Compound	Space group	System	Theory	Result
VNbO$_4$(100) surface	P$\bar{4}$2$_1$m, No. 113	7.0 Å thick film	GGA-PBEsol	mean NN distance 1.885 Å; vertical distance between the film's topmost and bottommost nuclei 6.723 Å; minimum atomic pair distance r$_{min}$ 1.832 Å
B19 TiAu(110) surface	-	3.6 Å thick film	GGA-PBEsol	mean NN distance 2.663 Å; vertical distance between the film's topmost and bottommost nuclei 2.377 Å; minimum atomic pair distance r$_{min}$ 2.601 Å
ordered W$_{0.5}$Mo$_{0.5}$Si$_2$(100) surface	Cmmm, No. 65	6.7 Å thick film	LDA	mean NN distance 2.530 Å; vertical distance between the film's topmost and bottommost nuclei 4.527 Å; minimum atomic pair distance r$_{min}$ 2.491 Å
Ga4SeS3	Cm	sheet, 2 layers	r2SCAN+D3(BJ)	mean NN distance 2.347 Å; separation of the outermost nuclei along the surface normal 12.57 Å; avg. interlayer spacing 7.856 Å